| Compound | Symmetry | Case | Functional | Greatest distance moved by any host atom [Å] |
|---|---|---|---|---|
| GeSi7 | P3m1 | neutral Si interstitial, 32-atom cell | DFT (PBEsol) | 0.167 |
| Ba$_2$LaCu$_2$TlO$_7$ | No. 25 | neutral vacancy on the O sublattice (site 1 of 4), supercell of 26 atoms | DFT (PBEsol) | 0.107 |
| monoclinic caustic soda | - | neutral interstitial F atom, supercell of 24 atoms | DFT (PBEsol) | 1.633 |
| BiTaN$_2$S | No. 187 | neutral vacancy on the N sublattice (4-fold site), supercell of 30 atoms | r2SCAN meta-GGA | 0.288 |